* monoclinic HfO2(-111) with hydroxyl coverages of 2.3 OH/nm² (terminal) and 2.3 OH/nm² (bridging), reaction O-H* + MoCl5 → O-MoCl4* + HCl (first ligand exchange), in-plane supercell area 1.31 nm²: rev-vdW-DF2//r²SCAN+rVV10 (remark: r2SCAN+rVV10 missed its lab check on barriers; a higher saddle may lie on the way; a lower path may exist; no saddle was found; other bonds change too) Ea from the start of the path 1.06 eV
* β-Si3N4(0001) with 6.0 NH2 and 6.0 NH per nm², etch step (*N)2(*NH)ZrF + HF(g) → (*N)2ZrF2···*NH2 (HF adding across the Zr-N back bond (to *NH); Zr in place of the reacting Si atom; the site also has a dative bond to *NH), 1.50 nm² cell: HSE06-D3(BJ)//r²SCAN+rVV10 calculated pre-reaction bandgap of the thin slab with surface states 4.34 eV, highest occupied level of the slab relative to the vacuum level before reaction -5.15 eV, LUMO level of the slab before the etch step (E_vac = 0) -0.80 eV, calculated thin-slab band gap including surface states at the transition state 4.38 eV, calculated thin-slab energy gap with the products still on the surface, taking surface states into account 4.49 eV
* O2* dissociation to 2 O* on acac/Rh(111) at 1.3 acac/nm², 1.57 nm² cell, acac: acetylacetonate: optB88-vdW//rev-vdW-DF2 (remark: the same calculation in rev-vdW-DF2 missed its lab check on clean surfaces' barriers) transition-state energy relative to the adsorbed reactant 0.04 eV, activation energy of the reverse reaction from the separately adsorbed products 2.69 eV
* bare C54-phase TiSi2(001), reaction MoCp2H2 → MoH(C5H5)2* + H* (MoCp2H2 = bis(cyclopentadienyl)dihydridomolybdenum), 1.57 nm² supercell, gas pressure 10 Pa: transition-state theory on r²SCAN+rVV10 (remark: this method missed its lab check on sticking probabilities; a higher saddle may lie on the way; the slab has a lower form) lg of the reactive collision probability at the surface at 250 °C 0.0
* OH-terminated α-cristobalite SiO2(101) bearing 4.9 single Si–OH groups per square nanometer, O atom (in C9H17HfN2O3; bonded to 2 O) of the adsorbed product of the step O-Hf(C5H5)(NMe2)2* + O3 → O-Hf(C5H5)(NMe2)(NMeCH2-OOOH)* (earlier: HfCp(NMe2)3 binds at O-H and loses NMe2 as HNMe2), coverage 0.61 × 10¹⁴ cm⁻²: r²SCAN on r²SCAN+rVV10 geometries (remark: the product may have lower forms; less sure, as electrons probably drifted into a level that the hole pulls down) q_Bader(O) with the core hole (hole charge included) 0.02 e, change in adsorbate Bader electron population from the ground state to the core-hole state (overestimates electron transfer) 0.09
* amorphous InGaZnO4 quenched at 270 K/ps, O atom (bonded to 2 Ga and 1 Zn; 3.10 Å from the defect) at interstitial H (charge -1; as H on metal; nearest metals In at 1.7 Å, Zn at 3.0 Å, Ga at 3.2 Å, Zn at 3.4 Å and Zn at 3.5 Å): r2SCAN (remark: such values missed their lab check; a learned potential made the glass; usually not the lowest form at this charge) nuclear quadrupole coupling constant C_Q of ¹⁷O 5.46 MHz, EFG asymmetry parameter η 0.39
* NH2/H-terminated Si(100)-(2×1) (one of each per dimer, all NH2 on the same side of the dimer row), band of the Si-H stretch of SiH bonded to three Si (2 modes per cell) at the reacting site after the step N-H* + MoO2Cl2 → N-MoO2Cl* + HCl, 1.2 nm² per periodic cell: r²SCAN+rVV10 (remark: the product may have lower forms) mean bond distance of the stretching bonds 1.492 angstrom, Cartesian interatomic force constant along the bond 16.1 eV/Å²
* α-Al2O3 in R-3c, Ge on Al's site, charge -2, spin 1/2, about C3 symmetry, nucleus: Al with 6 O at 1.78 to 2.00 Å, 4.04 Å from the atom with the most spin, mean of 3 alike: DD-PBE0 on HSE06 geometries (remark: this charge is never the stable one; the isotropic part lacks core polarization) isotropic ²⁷Al HFCC 2.66 MHz, ²⁷Al dipolar hyperfine coupling b (A∥ = a_iso + 2b) 0.36 MHz